{"compound": "α-cristobalite SiO2(101) surface with 4.9 single silanol groups per nm²", "system": "band of the symmetric Hf-O stretch of O bonded to C and Hf (one mode per cell) at the reacting site after the step O-Hf(OMe)3* → O-HfH(OMe)2* + H2C=O (earlier: Hf(OMe)4 monomer binds at O-H and loses OMe as MeOH), cell covering 1.6 square nanometres", "method": "r²SCAN+rVV10", "remark": "not checked against measurements; the product may have lower forms; less sure, as it couples to atoms that were held", "IR intensity per cell with the field normal to the surface [km/mol]": 8.2}